DFT results

Be4CdS3Te2 [Imm2] (applied [001]–[100] shear of +3.38%) was studied in HSE, where its mean distance to the nearest neighbour equals 2.239 Å, its shortest distance from Cd to its first shell of neighbours equals 2.526 Å and its longest distance from Cd to its first shell of neighbours equals 2.779 Å. ordered AlP0.625Sb0.375 [Amm2] was studied in r²SCAN, where its volume equals 23.6 Å³ per atom. CuCoY4S2 [Amm2] (under biaxial strain of +3% in the (001) plane) was studied in SevenNet-0 (machine-learned potential), where its energy relative to the unstrained cell equals 15.22 meV/atom and its mean in-plane stress, positive in tension equals 3.772 GPa. NbSr3N3 [Cmcm] (constrained to the Ca3NbN3 lattice) was studied in r²SCAN (remark: doubtful), where its hole mass (harmonic mean over directions) equals 1.481 m_e. Pt2MoTe6 [C2/m] was studied in r2SCAN+rVV10, where its net moment equals 0.29 μB per atom. CuZrMg [P4/nmm] was studied in PET-OMat-S (machine-learned potential), where its lowest optical phonon at the zone centre (negative if imaginary) equals 91.42 cm⁻¹. Within PET-OMAD-S (machine-learned potential), Bi2In4Ba [C2/m] (remark: doubtful: it relaxed to a cell whose proportions differ from the given one's by over 8%) is found to have a volume of 30.4 Å³ per atom. Within r²SCAN, Ni4Ti3Ge4 [Immm] ((001)-plane biaxial strain: +1%, cell clamped out of plane) is found to have a density of states within about 0.4 eV of the Fermi level of 0.563 states/eV per atom, an energy relative to the unstrained cell of 3.028 meV/atom and a mean in-plane stress, positive in tension of 3.732 GPa.